Simulation summary

HfO2:(Al,V) in the polar Pca2₁ phase, on 3.12% and 3.12% of cation sites respectively, fully relaxed, single Hf30AlVO64 SQS by GGA-PBEsol (remark: not checked against measurements) → mean optical permittivity 5.25
the gas-phase reaction NbF4 → NbF3 + F by a collision-limit estimate on ωB97M(2)//PBE0-D3(BJ) (remark: not checked against measurements; a ground state's spin is unsure) → log10 of an upper bound on the high-pressure rate constant in s⁻¹ (200 °C) -43.4, log10 of an upper bound on the high-pressure rate constant in s⁻¹ (300 °C) -32.8, log10 of an upper bound on the high-pressure rate constant in s⁻¹ (400 °C) -25.4
H2O on CH3-terminated Si(111), all top-layer Si dangling bonds capped by CH3, 0.87 intact molecules per nm² by HSE06-D3//r²SCAN+rVV10 (remark: not checked against measurements) → adsorption energy (negative if bound) -0.11 eV
amorphous Al2O3 with 7.2 OH per nm², reaction C2H2N3* + H* → triazole at a full inhibitor layer of 1,2,4-triazole (bound by triazole + OH* → C2H2N3* + H2O; 2.7 per nm²), 1.11 nm² cell by transition-state theory on r²SCAN+rVV10 (remark: this method missed its lab check on layers' densities and losses; one patch of a glass that a learned potential made; the slab has a lower form; with estimated vibrations) → log10 of the prefactor of the forward reaction in s⁻¹ (250 °C) 13.7, log10 of the rate constant of the forward reaction in s⁻¹ (250 °C) -8.8
non-crystalline In–Ga–Zn oxide with [In]:[Ga]:[Zn] = 2:1:2, 91 O atoms, pristine, quenched model 3 by r²SCAN with semicore states (remark: such values missed their lab check; a learned potential made the glass) → mean size of the quadrupole coupling C_Q of ¹⁷O (over all) 3.12 MHz, mean size of the quadrupole coupling C_Q of ¹⁷O (over the 28 bonded to 3 metals) 4.47 MHz, mean size of the quadrupole coupling C_Q of ¹⁷O (over the 62 bonded to 4 metals) 2.51 MHz
gas-phase reaction Ga(NMe2) → GaH + MeN=CH2 by transition-state theory on CCSD(T)//PBE0-D3(BJ) (remark: not checked against measurements; the saddle lies below the separated products) → log10 of the high-pressure rate constant in s⁻¹ (200 °C) -3.1, log10 of the high-pressure rate constant in s⁻¹ (300 °C) -0.1, log10 of the high-pressure rate constant in s⁻¹ (400 °C) 2.0
Al on Si's site in a stack of amorphous SiO2 between TiN(001) electrodes with 1.7 more O per nm², 2.1 Å from the electrode's outer plane at interface 1, at a site bonded to 1 N + 3 O, 8.6×10¹³ per cm² by HSE06 hybrid DFT (remark: one site in one model) → number of Bader electrons that the electrode gains from the defect -0.58, Bader charge of the Al atom 2.55 e
baddeleyite-type HfO2, hydrogen–carbon complex (H_i–C_O), charge 0, spin 1/2, on the O site with 3 Hf at a mean 2.08 Å, about C1 symmetry, nucleus: O with 4 Hf at 2.12 to 2.25 Å, 2.62 Å from the atom with the most spin by r²SCAN on HSE06 geometries (remark: this charge is never the stable one) → quadrupole coupling eQVzz/h of ¹⁷O -0.70 MHz, net spin on the atom (in its Voronoi cell) 0.023 electrons
isolated neutral V–Pd atom pair, lowest-energy state found, zero impact parameter, as a function of c.m. collision energy by scalar-relativistic r²SCAN (remark: not checked against measurements; r2SCAN's free V atom has a configuration that isn't the lowest in CCSD(T)) → distance of closest approach (at 1 eV) 1.693 Å, distance of closest approach (at 3 eV) 1.610 Å, distance of closest approach (at 10 eV) 1.450 Å, distance of closest approach (at 30 eV) 1.260 Å, distance of closest approach (at 100 eV) 1.024 Å, distance of closest approach (at 300 eV) 0.807 Å
aqueous-phase reaction of H3PO4 with SiH(SiH3)2-SiH3 (Si cluster model) that breaks the Si-Si bond, with 3 extra water molecules treated explicitly, 1 mol L⁻¹ etchant, direct pathway involving no adduct by ωB97M-V/C-PCM//B3LYP-D4 (remark: this method missed its lab check) → Gibbs energy of the reactant complex relative to the separated reactants (25 °C) 39.3 kJ/mol, Gibbs energy of the transition state relative to the separated reactants (Si-O forms, Si-Si breaks and 2 H transfers, 25 °C) 151.4 kJ/mol, Gibbs energy of the product complex relative to the separated reactants (25 °C) -31.8 kJ/mol
the reaction Cu(acac)2* → Cu(acac)* + acac* on Al-terminated θ-CuAl2(001) precovered with 1.6 acac per nm², 1.83 nm² cell, acac: acetylacetonate by optB88-vdW//rev-vdW-DF2 (remark: the same calculation in rev-vdW-DF2 missed its lab check on clean surfaces' barriers; the surface itself rearranges; the layer rearranges into a higher form than its reference, and a lower one may exist; it may split as it lands; the barrier may be far too high, as the path may not begin at the reactant's lowest pose; the saddle has no imaginary mode on a rigid slab) → activation barrier from the adsorbed reactant 0.73 eV
bare (110) face of RuAl, surface Ru atom (bonded to 6 Al and 4 Ru, and to C and Ga of the adsorbate; 0.2 Å above the adsorbate-free surface's top heavy atom; one of 2 alike) beside intact adsorbed GaMe3, adsorbed at an areal density of 1.00/nm² by r²SCAN on r²SCAN+rVV10 geometries (remark: at best metastable, as a reacted form is lower) → Bader charge of Ru (ground state) -1.60 e, Bader charge of Ru (with the core hole, counting its charge) -1.43 e, range of the initial-state Ru 3d5/2 shifts over the like atoms (highest less lowest) 0.07 eV
Mo(CH2CHCH2)(CO)(ads) on Mo(111) by RPBE//rev-vdW-DF2 (remark: the same calculation in rev-vdW-DF2 missed its lab check) → formation energy (against Mo(s), CH4(g), H2O(g) and H2(g)) 3.98 eV
gas-phase dissociative electron attachment e⁻ + P(NMe2) → P⁻ + NMe2 by PBE0-D3(BJ)//ωB97X-D3(BJ) (remark: not checked against measurements) → thermochemical threshold energy at 0 K 2.04 eV
rutile TiO2 (P42/mnm, tetragonal), substitutional copper impurity at the titanium site (Cu_Ti), charge -1, spin 1, about D2h symmetry, nucleus: O with 3 Ti at 1.95 to 1.99 Å, 4.51 Å from the atom with the most spin, mean of 2 alike by DD-PBE0 on HSE06 geometries → isotropic ¹⁷O hyperfine coupling a -1.26 MHz, axial ¹⁷O hyperfine coupling b (A∥ = a + 2b) -0.59 MHz, quadrupole coupling eQVzz/h of ¹⁷O 1.56 MHz, net spin on the atom (in its Voronoi cell) 0.006 electrons
the gas-phase reaction Y(NCO)3 → Y(NCO)2 + NCO by r²SCAN-D4//PBE0-D3(BJ) (remark: not checked against measurements) → bond dissociation enthalpy at 298 K 499.7 kJ/mol
non-crystalline In–Ga–Zn oxide with [In]:[Ga]:[Zn] = 1:1:4, O atom (bonded to 2 In, 1 Ga and 1 Zn at 1.83 to 2.35 Å), pristine, quenched model 2 by r²SCAN with semicore states (remark: such values missed their lab check; a learned potential made the glass) → quadrupole coupling C_Q of ¹⁷O -2.58 MHz
Cu (Fm-3m, cubic), pair of substitutional Al and Si atoms on the Cu sublattice, supercell with 108 lattice sites by RPBE on rescaled r²SCAN geometries (remark: the same calculation in r2SCAN missed its lab check on indium's pairs in Cu and Ag; may not be converged with the k-mesh) → binding energy (of the most stable configuration found, positive if they attract) 0.006 eV
Zn in place of one Co atom 3.0 Å below the Co/Si-terminated CoSi(100) surface by BEEF-vdW on rescaled rev-vdW-DF2 geometries (remark: the same calculation in rev-vdW-DF2 missed its lab check on pure metals; the clean slab may be magnetic) → substitution energy (Zn taken from solid Zn, Co returned to ferromagnetic solid Co) 1.81 eV
MgCuSn (F-43m) by GGA-PBEsol (remark: not checked against measurements) → electron-phonon coupling constant λ 0.260, transport electron-phonon coupling constant λ_tr 0.240, logarithmic average phonon energy ω_log 15.4 meV
wurtzite ZnO with 8.33% Li and 8.33% In on the cation sublattice, fully relaxed, single Zn40Li4In4O48 SQS by GGA-PBEsol (remark: not checked against measurements; the gap is narrow, which makes responses unsure) → electromechanical coupling kt² 7.3 %
polar orthorhombic (Pca21) ZrO2 with La on 6.25% of the cation sites, compensating vacancies on 1.56% of the O sites and uncompensated vacancies on 1.56% of the O sites, stress-free, one quasi-random Zr30La2O62 cell, uniform polarization reversal through the tetragonal structure by DFT-LDA (remark: not checked against measurements; an electronic state is unsure) → switching barrier 44.0 meV per formula unit, energy of the reversed state relative to the start, with the dopants left in place 42.0 meV per formula unit, spontaneous polarization (half the charge switched along c) 43.8 μC/cm²
gaseous ethyldimethylamine (NEtMe2), C atom (bonded to 2 H, N and C), molecule in isolation by RPBE ΔSCF on r²SCAN+rVV10 geometries → core-level C 1s binding energy (from the vacuum level, calibrated to one measured line) 291.16 eV, core-level C 1s binding-energy shift (relative to C bonded to 4 H in gaseous CH4) 0.32 eV
Σ37 (610)[001] symmetric tilt grain boundary in CsCl-type RhAl by RPBE (remark: not checked against measurements) → grain boundary energy 1.130 J/m²
the aqueous equilibrium [In(H2O)6]³⁺ + Br⁻ ⇌ [InBr(H2O)5]²⁺ + H2O by ωB97M-V/SMD//B3LYP-D4 with 12 explicit outer waters (remark: this method missed its lab check; the method's mean absolute error on like measurements is 1.8 log units) → log10 of the binding constant at 25 °C 2.4, standard Gibbs energy of reaction at 25 °C -13.8 kJ/mol
clean GaN(11-20), reaction AlCH3(g) → AlCH3* (adsorption of a growth species), 1.14 nm² cell by r²SCAN+rVV10 (remark: its k-points omit Γ, so the gap may be too wide) → highest occupied level of the slab (before adsorption, relative to vacuum) -6.20 eV, lowest unoccupied level of the slab (before adsorption, relative to vacuum) -3.12 eV, highest occupied level of the slab (with the molecule adsorbed, relative to vacuum) -5.07 eV, lowest unoccupied level of the slab (with the molecule adsorbed, relative to vacuum) -2.55 eV
wurtzite Al0.75Sc0.25N with 2.08% Zn and 2.08% Si on the cation sublattice, stress-free, one Al34Sc12SiZnN48 SQS, homogeneous ferroelectric reversal along the path through the layered-hexagonal nonpolar reference by r2SCAN meta-GGA (remark: not checked against measurements) → switching barrier 137.1 meV per formula unit, energy of the reversed state relative to the start, with the dopants left in place 7.4 meV per formula unit, spontaneous polarization (half the charge switched along c) 118.5 μC/cm²
amorphous Ga2O3 (a-Ga2O3), O atom (neighbours Ga at 1.92 Å (which has 5 O), Ga at 1.96 Å (3 O), Ga at 2.03 Å (5 O), Ga at 2.10 Å (5 O); 3.53 Å from the defect) at an O vacancy (charge 0; the missing O was bonded to 3 Ga; nearest metals Ga at 1.2 Å, Ga at 1.9 Å, Ga at 2.5 Å, Ga at 3.3 Å and Ga at 3.4 Å), convolved with a 1 eV broadening function, energies calibrated on the observed peak of ZnO by r²SCAN with half a core hole (remark: such values missed their lab check; a learned potential made the glass; includes a lasting rearrangement of the glass) → onset of the O K-edge absorption (where the cross-section reaches 0.25 Mb) 532.66 eV, centroid of the O K-edge absorption (over 528 to 548 eV) 539.60 eV, peak energy of the O K-edge absorption (1st of 6 peaks) 534.5 eV, peak energy of the O K-edge absorption (2nd of 6 peaks) 537.2 eV, peak energy of the O K-edge absorption (3rd of 6 peaks) 539.1 eV, peak energy of the O K-edge absorption (4th of 6 peaks) 541.6 eV
gas-phase reaction Ru(cymene)(chd) → Ru(cymene) + chd, chd: 1,3-cyclohexadiene, cymene: p-cymene by r²SCAN-D4//PBE0-D3(BJ) (remark: not checked against measurements) → reaction enthalpy at 298 K 366.6 kJ/mol
Ga vacancy with added H near the interface of amorphous SiO2 on amorphous InGaZnO4 (model 2), distance from interface 1 into the amorphous InGaZnO4: 2.4 Å by HSE06 hybrid DFT (remark: one site in one model) → net spin moment (charge state -2) 0.00 μB, length of the H atom's shortest bond, to O (charge state -2) 0.969 Å, intrinsic atomic orbital (IAO) charge of the H atom (charge state -2) 0.40 e
Mo(C6H6) adsorbed on Mo/N-terminated β-Mo2N(001) by rev-vdW-DF2 → shortest bond from adsorbate Mo to surface Mo 2.48 Å, longest Mo-C bond length within the adsorbate 2.35 Å, longest C-C bond length within the adsorbate 1.43 Å
(001)-oriented TiO2/SnO2 superlattice in the rutile structure, 7 and 1 cation planes in turn, stress-free, space group Pmna by r²SCAN+rVV10 (remark: not checked against measurements) → effective coordination number of Sn 6, largest displacement of Sn from its ideal site 0.00 Å, largest displacement of O from its ideal site 0.10 Å